First-principles data

Within TM, Co3PtNi2 [P2/m] is found to have a density of states N(E) averaged over approximately EF ± 0.2 eV of 0.861 states/eV per atom, a degree of spin polarisation around EF of -62.54 % and a largest atomic spin magnetic moment of 1.841 Bohr magnetons.